Simulation summary

hydroxylated (1̄11) face of monoclinic-phase HfO₂ bearing 2.3 terminal and 2.3 bridging OH groups per square nanometer, N atom (bonded to 2 C and Hf, and to Hf of the surface) of intact adsorbed HfCp(NMe2)3, areal coverage of 0.76 per square nanometer by r2SCAN ΔSCF on r2SCAN+rVV10 geometries (remark: its lab check passed, but had no case like this) -> N 1s XPS binding energy referred to the vacuum level of the surface before adsorption and calibrated to a single measured peak 403.55 eV
an isolated pair of neutral Mg and Au atoms, lowest electronic state found, head-on collision, by centre-of-mass energy by scalar-relativistic CCSD(T) (remark: not checked against measurements) -> minimum internuclear distance at a collision energy of 1 eV 1.877 angstrom, minimum internuclear distance at a collision energy of 3 eV 1.762 angstrom, minimum internuclear distance at a collision energy of 10 eV 1.553 angstrom, minimum internuclear distance at a collision energy of 30 eV 1.314 angstrom, minimum internuclear distance at a collision energy of 100 eV 1.041 angstrom, minimum internuclear distance at a collision energy of 300 eV 0.791 angstrom
interstitial F in a stack of orthorhombic Hf0.5Zr0.5O2 between TiN(111) electrodes with 5.6 more O per nm², 1.6 Å deep in the electrode from interface 1, areal density 6.3×10¹³ cm⁻² by LAK (remark: one site in one model; the defect moves or rebonds away from this site; the oxide holds a little charge at the Fermi level; only its sign was checked against measurements) -> ΔΦ_B,n (> 0 when the effective work function increases) 0.10 eV
bare W(110), H2 adsorbed on a full inhibitor layer of methanesulfonic acid (bound by MeSO3H → CH3SO3* + ½ H2; 6.1 per nm²), 1.48 nm² cell by transition-state theory on r2SCAN+rVV10 (remark: this method missed its lab check on layers' densities and losses) -> log10(A_des / s⁻¹) for molecular desorption at 250 °C 12.7, lg(k_des/s⁻¹), molecular desorption, T = 150 °C 12.9, lg(k_des/s⁻¹), molecular desorption, T = 250 °C 12.9, lg(k_des/s⁻¹), molecular desorption, T = 350 °C 12.8, lg(k_des/s⁻¹), molecular desorption, T = 450 °C 12.8